Computed values

DFT (r2SCAN) run on V2Ru (No. 164) finished: E_form = -0.4 eV/atom
RPA@r²SCAN run on WRu2Ni (No. 139) finished: E_form = 0.1 eV/atom